Calculated properties

## ordered Cd<sub>0.5</sub>Zn<sub>0.5</sub>O (P3m1)
HSE06 results
calculated E<sub>g</sub>^dir: 1.467 eV

## WSeTe, isolated sheet, uniaxial Δa/a<sub>0</sub> = +2.25% at fixed transverse dimensions, with a the shortest lattice vector
HSE06@PBE results
calculated E<sub>g</sub>^dir: 1.817 eV

## ordered Ge<sub>0.625</sub>Si<sub>0.375</sub> (P3m1), under 2 GPa pressure
PBE results
calculated E<sub>g</sub>^dir: 0.335 eV

## CsPt<sub>2</sub>Se<sub>3</sub> (R-3m), in the unit cell of CsPt<sub>2</sub>S<sub>3</sub>
BLYP results
calculated E<sub>g</sub>^dir: 0.932 eV